| Crystal | Symmetry | Case | Method | P-wave modulus perpendicular to the plane [GPa] |
|---|---|---|---|---|
| dimolybdenum carbide (Mo2C) | Pbcn, orthorhombic | (001) cleavage, ζ-Fe2N-type structure, axes a < c < b, a cut that shares one atomic plane's atoms between the two sides, with C outermost on both sides | r2SCAN | 512 |
| gallium selenide (GaSe) | P63/mmc, hexagonal | (0001) cleavage, β-GaS-type structure, cut between atomic planes 3.31 Å apart, with Se outermost on both sides | r2SCAN+rVV10 | 35 |